Crystal	Symmetry	Case	Functional	Remark	Substitution energy [eV]
cubic Ti3Sn	Pm-3m	Hf incorporated on the Sn sublattice, 1 of 8 replaced	PET-OMat-S (machine-learned potential)	-	1.43
rhombohedral ZrInSeS	R3m	Nb incorporated on the Zr sublattice, 1 of 7 replaced	r²SCAN	doubtful: it includes the strain energy of another functional's geometry	1.71
chalcopyrite CuGaSe2	I-42d	Tl incorporated on the Ga sublattice, 1 of 8 replaced	r²SCAN	-	1.30
Rb2Cd2OSe2	C2/m	Sb substituting for Se, 1 in 8	r2SCAN+D3(BJ)-ATM	doubtful: it includes the strain energy of another functional's geometry	2.66
orthorhombic BaGa4O7	Pmn2_1	Al incorporated on the Ga sublattice (site 1 of 2), 1 of 16 replaced	TM	doubtful: it includes the strain energy of another functional's geometry	-2.89
tetragonal Ti2IrPdCu2Al2	P-4m2	Fe incorporated on the Pd sublattice, 1 of 4 replaced	PBEsol	-	0.87
tetragonal La4HfAs5	I4	Zn incorporated on the As sublattice (next to 2 Hf and 4 La), 1 of 15 replaced	PET-MAD-S 1.6 (machine-learned potential)	-	3.30
monoclinic Cu2CdSnSSe3	Cm	I incorporated on the Se sublattice (site 2 of 2), 1 of 12 replaced	MACE-MPA-0 (machine-learned potential)	-	0.43
Sb3Te2	R-3m	I substituting for Te, 1 in 26	PET-OMAD-S (machine-learned potential)	doubtful: it relaxed to a cell whose proportions differ from the given one's by over 8%	-0.39
monoclinic Sn5Ge11	Pm	Si incorporated on the Sn sublattice (site 5 of 5), 1 of 10 replaced	HSE06	-	-0.15
orthorhombic Ca2TiNi3As4	C222	Sb incorporated on the As sublattice (site 2 of 3), 1 of 12 replaced	SevenNet-l3i5 (machine-learned potential)	-	0.58
orthorhombic Al4NP3	Amm2	Ga incorporated on the Al sublattice (next to 4 P), 1 of 24 replaced	LDA	doubtful: it includes the strain energy of another functional's geometry	0.37